First-principles data

| compound | system | method | remark | result |
|---|---|---|---|---|
| ZnTe:Na (F-43m, [Na] = 1.1×10²¹ cm⁻³, 6.25% of the Zn sublattice) | non-SOC calculation, ordered array of charge-neutral dopants, undoped r2SCAN+rVV10 cell parameters | DFT-r2SCAN | not checked against measurements | L-valley energy relative to the conduction band minimum in the undoped host 0.355 eV; L-valley energy relative to the conduction band edge (doped minus undoped) -0.018 eV |
| GaP:C (F-43m, [C] = 1.5×10²¹ cm⁻³, 6.25% of the P sublattice) | periodic dopants in charge state q = 0, undoped lattice parameters from r2SCAN, w/o SOC | TASK on r²SCAN geometries | not checked against measurements | L-valley energy relative to the conduction band minimum in the undoped host 0.239 eV; L-valley energy relative to the conduction band edge (doped minus undoped) -0.081 eV; Γ-valley energy relative to the conduction band minimum in the undoped host 0.808 eV |
| F-43m AlSb containing 5.4×10²⁰ cm⁻³ of Ge_Sb defects (3.12% of Sb sites) | non-SOC calculation, ordered array of charge-neutral dopants, undoped r2SCAN+rVV10 cell parameters | DFT-r2SCAN | not checked against measurements | L-valley energy relative to the conduction band minimum in the undoped host 0.229 eV; L-valley energy relative to the conduction band edge (doped minus undoped) -0.008 eV; Γ-valley energy relative to the conduction band minimum in the undoped host 0.626 eV; Δ(E$_{Γ}$ − E$_{c}$) of the Γ conduction valley on doping -0.026 eV |
| AlSb (F-43m) with O on 6.25% of the Sb sites (1.1×10²¹ cm⁻³) | periodic array of neutral dopants, at the undoped r2SCAN+rVV10 lattice, site symmetry 3m, no spin-orbit coupling | TASK on r²SCAN geometries | not checked against measurements | L-valley energy relative to the conduction band minimum in the undoped host 0.373 eV; Γ-valley energy relative to the conduction band minimum in the undoped host 0.956 eV |
| GaSb (F-43m) with Be on 1.56% of the Ga sites (2.7×10²⁰ cm⁻³) | periodic array of neutral dopants, at the undoped r2SCAN+rVV10 lattice, no spin-orbit coupling | LAK on r²SCAN geometries | not checked against measurements | L-valley energy relative to the conduction band minimum in the undoped host 0.129 eV; L-valley energy relative to the conduction band edge (doped minus undoped) -0.012 eV; energy of the Δ valley (0.81 of the way from Γ to X) above the conduction band minimum in the undoped host 0.464 eV; change with doping in the height above the conduction band edge of the valley lying 0.81 of the way from Γ to X -0.015 eV |